Simulation summary

[GFN1-xTB (tight binding)] Ge3C in P3m1: elastic constant C44 = 36.59 GPa
[SevenNet-0 (machine-learned potential)] Cs2FCl in P4/mbm: elastic constant C44 = 1.15 GPa, Voigt-Reuss-Hill Poisson ratio ν_VRH = 0.353, aggregate compressional wave velocity VP = 2.087 km/s, polycrystalline transverse sound velocity = 0.995 km/s, Debye temperature from elastic constants = 102.4 K
[SevenNet-l3i5 (machine-learned potential)] Sr2AlNbO6 in P4/mmm: elastic constant C44 = 96.30 GPa
[Stillinger-Weber (force field)] Hg2ZnS2Se in I-4m2: elastic constant C44 = 17.58 GPa
[GGA-PBEsol] KAl2Ga in F-43m, in the unit cell of KIn2Ga (remark: doubtful): elastic constant C44 = -87.59 GPa
[PBEsol+D3(BJ)] wurtzite InAs (remark: doubtful): elastic constant C44 = 20.09 GPa, Voigt-Reuss-Hill Poisson ratio ν_VRH = 0.331, empirically estimated Vickers hardness = 3.557 GPa, aggregate compressional wave velocity VP = 4.013 km/s, polycrystalline transverse sound velocity = 2.017 km/s, Debye temperature from elastic constants = 223.9 K [lab value: InAs (F-43m): Poisson's ratio 0.3, longitudinal speed of sound 4.28 km/s, transverse speed of sound 2.35 km/s; InAs (sphalerite, F-43m): Vickers hardness 3.3 GPa; InAs (zincblende, F-43m): Debye temperature 251 K (calorimetric, low-temperature limit)]
[PET-OMat-S (machine-learned potential)] Ge7Sn5 in R3: elastic constant C44 = 24.89 GPa, Voigt-Reuss-Hill Poisson ratio ν_VRH = 0.238, empirically estimated Vickers hardness = 4.527 GPa, aggregate compressional wave velocity VP = 4.068 km/s, polycrystalline transverse sound velocity = 2.386 km/s, Debye temperature from elastic constants = 256.5 K
[PET-OMat-S (machine-learned potential)] CdHgBe2Se4 in P3m1: elastic constant C44 = 23.17 GPa